Simulation summary

compound & space group & system & method & result \\
\hline
Rh4AgLi & #47 & +2.4% shear, axes [010] and [001] & revTPSS & density of states N(E) averaged over approximately E_F ± 0.2 eV 1.146 states/eV per atom \\
AlPS2TeSe & P1 & - & PET-OMAD-S (machine-learned potential) & volume per atom 25.4 Å³/atom \\